First-principles data

According to LDA, tetragonal Gd2Sc2O (No. 123) (P = 8 GPa) has a density of states within about 0.2 eV of the Fermi energy of 0.907 states/eV per atom, a degree of spin polarisation around EF of -12.79 % and a largest single-site spin moment (m_max) of 6.905 μ_B.
At the DD-PBE0 level, cubic H8N2ClF (No. 216) (P = 5 GPa) shows a calculated smallest valence-to-conduction band gap at the same k-point of 9.692 eV.
According to r²SCAN, trigonal ZnPtF6 (No. 163) has a bulk elastic modulus of 52 GPa.
According to r²SCAN, Ba4RhP (C2/m) has a formation energy per atom of -0.62 eV atom⁻¹.
According to HSE06, LaZnHfAs3 (P21/m) (+2.4% uniaxial strain along [001]) has a calculated bandgap of 0.00 eV.
According to HSE12s, orthorhombic HfRh5 (No. 65) has a mean atomic volume of 14.4 A^3/atom.
According to TM, rhombohedral As2SSe2 (No. 166) has an effective mass of electrons of 0.15 m₀.
According to vdW-DF2, tetragonal AgCu5P (No. 123) (+2.4% biaxial strain parallel to (100)) has a density of states within about 0.2 eV of the Fermi energy of 0.370 states/eV per atom, a total energy per atom referenced to zero strain of 4.070 meV/atom and a half-trace of the in-plane stress tensor (compression negative) of 1.827 GPa.